| Crystal | Space group | Theory | Average volume per atom [Å³/atom] |
|---|---|---|---|
| BiLi2SbS4 | Cm, monoclinic | HSE | 21.9 |